- Ru1 Ta2 W2 [I4/mmm, no. 139]: HSE electronic DOS in a window of about ±0.2 eV centered on the Fermi energy 0.445 states/eV per atom